First-principles data

1. Ni4AuIn3 [P4/mmm]: DFT (PBEsol) density of states within about 0.2 eV of the Fermi energy 0.528 states/eV per atom
2. Sc2NiAg [P4/mmm]: BEEF-vdW E_f -0.38 eV/atom
3. ScHf3Ti2 [P-62m]: DFT (PBEsol) density of states within about 0.2 eV of the Fermi energy 0.838 states/eV per atom, Hill shear modulus 54.34 GPa, Young's modulus E in the Hill approximation 138.6 GPa, single-crystal elastic constant C11 175.5 GPa, single-crystal elastic constant C12 64.11 GPa, single-crystal elastic constant C13 64.79 GPa
4. PdP2S6 [Pmna]: hybrid DFT (HSE06) calculated energy band gap 2.16 eV
5. In5NP2As2 [R3m], -1.6% biaxial strain parallel to (0001): hybrid DFT (HSE06) volume 24.1 Å3/atom
6. PtAl6Si2 [P-62m]: DFT (PBEsol) (remark: without LO-TO splitting) highest-frequency Γ mode without LO–TO splitting 385 cm-1
7. Cd3Sn3S4Se2 [P3m1], on the lattice of Pb3Sn3S4Se2: HSE12s calculated minimum vertical band gap 0.827 eV
8. RhCu2Al [I4/mmm]: DFT (r2SCAN) theoretical density 8.447 g/cc, mean NN distance 2.531 Å, lattice constant a 3.580 Å, lattice parameter c 7.885 Å, mean distance between the rhodium site and the 12 closest atoms 2.619 Å